{"compound": "a-InGaZnO4 obtained at a quenching rate of 3 K ps⁻¹", "system": "O atom (bonded to 2 Ga and 1 Zn; 2.83 Å from the defect) at an O vacancy holding one H (charge -1; as H on metal; the missing O was bonded to 1 Ga and 3 Zn; nearest metals Zn at 2.0 Å, Ga at 2.0 Å, In at 2.1 Å, Zn at 2.8 Å and Ga at 2.9 Å)", "method": "LAK on r2SCAN geometries", "remark": "such values missed their lab check; a learned potential made the glass; metals trap two of the electrons, and in HSE06 such forms are almost never as stable as charge +1", "¹⁷O quadrupole coupling constant (C_Q) [MHz]": 4.56}